DFT results

* BiOPSr4 (space group I4mm): r2SCAN+rVV10 shifted to the HSE06 gap ordinary index no at 589 nm (E ⊥ c) 3.22, nc(589 nm) 3.03
* CoF6FrNi (space group Imma): r2SCAN+U shifted to the HSE06 gap refractive index n along [100] at λ = 589 nm 1.65, refractive index nb at 589 nm 1.72, nc(589 nm) 1.74
* CuK4NaO2S (space group P4/mmm): r2SCAN+rVV10 shifted to the HSE06 gap ordinary index no at 589 nm (E ⊥ c) 1.78, nc(589 nm) 1.81
* Cs4GePbZn2 (space group Amm2): r2SCAN shifted to the HSE06 gap+SOC refractive index n along [100] at λ = 589 nm 3.68, refractive index nb at 589 nm 2.85, nc(589 nm) 3.80
* BiCm3Sn4O14 (space group R-3m): r2SCAN shifted to the HSE06 gap ordinary index no at 589 nm (E ⊥ c) 2.11, nc(589 nm) 2.09
* B4Mo3O12Sr (space group P1): r2SCAN+U shifted to the HSE06 gap refractive index at 46° from [001] at a wavelength of 589 nm 1.87, 589 nm refractive index along an indicatrix axis inclined at 43° to a 2.00, 589 nm refractive index along an indicatrix axis inclined at 30° to b 2.04
* AgCs2I6Pm (space group P-3m1): r2SCAN+rVV10 shifted to the HSE06 gap ordinary index no at 589 nm (E ⊥ c) 2.12, nc(589 nm) 2.10
* C10H12CuN4O4 (space group P21/c): r2SCAN+rVV10 shifted to the HSE06 gap 589 nm refractive index along an indicatrix axis inclined at 41° to a 1.58, refractive index nb at 589 nm 1.66, refractive index at 33° from [001] at a wavelength of 589 nm 1.75
* AgCl6RbTc (space group P-31c): r2SCAN+rVV10 shifted to the HSE06 gap ordinary index no at 589 nm (E ⊥ c) 2.02, nc(589 nm) 1.87
* Ba2CdO2Se2Zn (space group P3m1): r2SCAN shifted to the HSE06 gap ordinary index no at 589 nm (E ⊥ c) 2.40, nc(589 nm) 2.16
* Cl2OSe (space group P21/c): r2SCAN+rVV10 shifted to the HSE06 gap refractive index at 23° from [001] at a wavelength of 589 nm 1.84, refractive index nb at 589 nm 2.11, 589 nm refractive index along an indicatrix axis inclined at 12° to a 2.14
* Ag2BaSb2Sr (space group P-3m1): r2SCAN+rVV10 shifted to the HSE06 gap ordinary index no at 589 nm (E ⊥ c) 4.83, nc(589 nm) 4.17
* C3H3NO2S2 (space group P21/c): r2SCAN+rVV10 shifted to the HSE06 gap 589 nm refractive index along an indicatrix axis inclined at 8° to a 1.75, refractive index nb at 589 nm 2.08, refractive index at 589 nm approximately along c* 2.73
* I6PaSn (space group C2/m): r2SCAN+rVV10 shifted to the HSE06 gap refractive index nb at 589 nm 2.15, refractive index at 44° from [001] at a wavelength of 589 nm 2.28, 589 nm refractive index along an indicatrix axis inclined at 25° to a 2.30
* La2ZnNiO6 (space group C2/m): r2SCAN+U shifted to the HSE06 gap 589 nm refractive index along an indicatrix axis inclined at 48° to a 2.96, refractive index nb at 589 nm 2.99, refractive index at 13° from [001] at a wavelength of 589 nm 3.04
* BaV6O11 (space group Cmcm): r2SCAN+U shifted to the HSE06 gap refractive index n along [100] at λ = 589 nm 2.68, refractive index nb at 589 nm 2.45, nc(589 nm) 2.85